DFT results

MACE-MPA-0 (machine-learned potential) gives Zr2ZnN in Cmcm a lowest optical-branch frequency at the BZ center (negative for an imaginary mode) of 83.89 cm⁻¹.